First-principles data

1. CrMo2Fe6Si3 (space group Immm): SevenNet-0 (machine-learned potential) (remark: doubtful: it relaxed to a cell whose proportions differ from the given one's by over 8%) V/N 11.5 Å^3/atom